1. ordered ZnS₀.₅Te₀.₅ (No. 186): Stillinger-Weber (force field) (remark: without LO-TO splitting) maximum zone-center phonon frequency (no LO-TO splitting) 419 1/cm
2. BaHfTi₂O₇ (No. 74): SevenNet-0 (machine-learned potential) (remark: without LO-TO splitting) maximum zone-center phonon frequency (no LO-TO splitting) 934 1/cm